r2SCAN+rVV10 run on Ag2SnGeSe4 (space group #31) finished: average partial charge on silver by Bader partitioning = 0.34 e, average partial charge on tin by Bader partitioning = 0.96 e, average partial charge on germanium by Bader partitioning = 1.00 e, average partial charge on selenium by Bader partitioning = -0.66 e